| Formula | Space group | Theory | ρ_calc [g/cm3] | Energy relative to competing phases [meV/atom] | Cohesive energy [eV/atom] | Density of states at the Fermi level [per eV per atom] |
|---|---|---|---|---|---|---|
| UNi4In | F-43m | r2SCAN meta-GGA | 11.36 | 1 | 4.65 | 0.96 |